{"formula": "h-BN", "sg": "P6_3/mmc", "case": "complex formed by a boron-on-nitrogen antisite and a nitrogen monovacancy, at the measured lattice, charge 0, spin 1/2, about Cs symmetry, nucleus: B with 2 N at 1.43 to 1.44 Å and 1 B at 1.58 Å, 1.58 Å from the atom with the most spin", "xc": "r²SCAN on HSE06 geometries", "remark": "in a test radical the isotropic part was over 25% off the all-electron value", "¹¹B Fermi contact term A_iso [MHz]": -16.5, "b(¹¹B) (A∥ = a + 2b) [MHz]": 2.43}